Calculated properties

Compound  Space group  Case  Functional  Result
GaCuZnIr  F-43m, cubic  -  PBEsol  DOS within ~0.2 eV of EF 0.388 states/eV per atom; ⟨vF⟩ 8.066 10⁵ m/s; direction-averaged Drude plasma frequency 7.261 eV; direction-averaged ρλ 7.911 10⁻¹⁶ Ω m²
LaPt4Pd  F-43m  -  r2SCAN  volume 18 Å³/atom
Ni2NbSi3  P-4m2, tetragonal  -  PBEsol  formation energy -0.4 eV/atom
CrV3Zr4Ge4  C2/m, monoclinic  -  HSE06  DOS within ~0.4 eV of EF 0.340 states/eV per atom
Y4O  Pm-3m, cubic  -  BEEF-vdW  volume 24 Å³/atom
ordered In0.8Ga0.2P0.4Sb0.6  R3m, rhombohedral  +2.4% biaxial strain in the (0001) plane  PET-OMat-S (machine-learned potential)  energy relative to the unstrained structure 9.442 meV atom⁻¹; average in-plane stress (σxx + σyy)/2 (tensile > 0) 1.989 GPa
Pt2S2SeTe  Pm  -  HSE06+D3(BJ)  DOS within ~0.2 eV of EF 0.115 states/eV per atom; arithmetic mean of the Voigt and Reuss shear moduli 57.63 GPa; Young's modulus (Voigt–Reuss–Hill average) 140.2 GPa; Poisson's ratio (Voigt–Reuss–Hill average) 0.217
Al5PBi2Sb2  R3m, rhombohedral  -  HSE06  computed band gap 0.4 eV